DFT results

When MoRu3Si2 [P4/mmm] is calculated with r2SCAN+rVV10, the density of states within about 0.2 eV of the Fermi level is 0.369 states/eV per atom.